First-principles data

r²SCAN molecular dynamics predicts that one impact of a neutral 25 eV Kr atom on Si(100)-(2×1), with one Br on each dimer atom (incident along the normal, aimed at a point 0.1 Å from the highest Si atom, on a line that passes 0.77 Å from Br 2.1 Å above the top and 0.10 Å from Si at the top, slab at 0 K) (remark: one trajectory, not a mean) has a Kr projectile depth at deepest penetration (from the topmost host atom, positive downward) of -2.76 Å, a nearest approach of the impinging particle to any bromine atom of 1.85 Å, a nearest approach of the impinging particle to any silicon atom of 3.15 Å, a highest single-atom silicon recoil energy in the target of 1.69 eV and a highest single-atom bromine recoil energy in the target of 15.51 eV.